* ordered NaLiTe0.5Se0.5 (R3m, rhombohedral): SevenNet-0 (machine-learned potential) incompressibility 22 GPa